First-principles data

Q: What does r2SCAN give for YNi<sub>2</sub>Ge [R-3m]?
A: The minimum nickel–germanium bond distance d<sub>min</sub> is 2.38 Å and the minimum yttrium–nickel bond distance d<sub>min</sub> is 2.79 Å.

Task: estimate the r2SCAN+U result for FrNp<sub>2</sub>O<sub>6</sub> [P-1].
Answer: minimum neptunium–oxygen bond distance d<sub>min</sub> 1.93 Å and minimum francium–oxygen bond distance d<sub>min</sub> 3.45 Å

Task: estimate the r2SCAN result for IrPdZnIn [Pmmm].
Answer: minimum iridium–zinc bond distance d<sub>min</sub> 2.73 Å and minimum palladium–indium bond distance d<sub>min</sub> 2.73 Å

Q: What does r2SCAN+rVV10 give for CaAg<sub>2</sub>Bi<sub>2</sub> [Cmcm]?
A: The smallest silver–silver separation d<sub>min</sub> is 2.83 Å, the minimum silver–bismuth bond distance d<sub>min</sub> is 2.92 Å, the smallest bismuth–bismuth separation d<sub>min</sub> is 3.24 Å and the minimum calcium–bismuth bond distance d<sub>min</sub> is 3.31 Å.

Task: estimate the r2SCAN result for Sr<sub>2</sub>CaAu [Cmcm].
Answer: minimum calcium–gold bond distance d<sub>min</sub> 3.00 Å and minimum strontium–gold bond distance d<sub>min</sub> 3.28 Å

Task: estimate the r2SCAN+rVV10 result for K<sub>2</sub>LaPaTe<sub>4</sub> [P2/m].
Answer: minimum protactinium–tellurium bond distance d<sub>min</sub> 3.16 Å, minimum lanthanum–tellurium bond distance d<sub>min</sub> 3.23 Å and minimum potassium–tellurium bond distance d<sub>min</sub> 3.47 Å

Task: estimate the r2SCAN result for K<sub>2</sub>AgNpO<sub>6</sub> [I4/mmm] (remark: Its Ag is formally divalent, but has no moment here. Opposed spins weren't tried, and may lie lower and have a far wider gap, so this state and its values may be false).
Answer: minimum neptunium–oxygen bond distance d<sub>min</sub> 1.86 Å, minimum silver–oxygen bond distance d<sub>min</sub> 1.99 Å and minimum potassium–oxygen bond distance d<sub>min</sub> 2.90 Å

Task: estimate the r2SCAN+rVV10 result for SrYCuTe3 [#63].
Answer: minimum copper–tellurium bond distance d<sub>min</sub> 2.63 Å, minimum yttrium–tellurium bond distance d<sub>min</sub> 3.04 Å and minimum strontium–tellurium bond distance d<sub>min</sub> 3.33 Å

Task: estimate the r2SCAN+rVV10 result for ordered Rb<sub>1.5</sub>K<sub>0.5</sub>AuAs [Pm].
Answer: minimum gold–arsenic bond distance d<sub>min</sub> 2.50 Å, minimum potassium–arsenic bond distance d<sub>min</sub> 3.42 Å, minimum rubidium–arsenic bond distance d<sub>min</sub> 3.44 Å and minimum rubidium–potassium bond distance d<sub>min</sub> 3.49 Å

Task: estimate the r2SCAN result for Ca<sub>3</sub>Cu<sub>6</sub>As<sub>5</sub> [Pmmn].
Answer: minimum copper–arsenic bond distance d<sub>min</sub> 2.41 Å, smallest copper–copper separation d<sub>min</sub> 2.49 Å and minimum calcium–arsenic bond distance d<sub>min</sub> 3.02 Å

Q: What does r2SCAN+rVV10 give for Rb<sub>5</sub>CeO<sub>4</sub> [Cmmm]?
A: The minimum cerium–oxygen bond distance d<sub>min</sub> is 2.15 Å and the minimum rubidium–oxygen bond distance d<sub>min</sub> is 2.65 Å.

Task: estimate the r2SCAN result for ekanite (Ca<sub>2</sub>ThSi<sub>8</sub>O<sub>20</sub>).
Answer: minimum silicon–oxygen bond distance d<sub>min</sub> 1.59 Å, minimum calcium–oxygen bond distance d<sub>min</sub> 2.33 Å and minimum thorium–oxygen bond distance d<sub>min</sub> 2.41 Å